| Crystal | Symmetry | Method | Electron density of states mass [m_e] | Effective density of conduction states at 300 K [per cm³] | Distance to the next conduction band [eV] | Hole mass [m_e] | Hole density of states mass [m_e] | Effective density of valence states at 300 K [per cm³] |
|---|---|---|---|---|---|---|---|---|
| Tl₄Pa₃NbO₁₂ | Im3̄m | DFT-r2SCAN | 4.0 | 2e+20 | 0.00 | 0.72 | 1.6 | 4.9e+19 |
| TbEr₂YN₄ | P2/m | DFT-r2SCAN | 0.57 | 1.1e+19 | 0.00 | 0.50 | 1.1 | 3.1e+19 |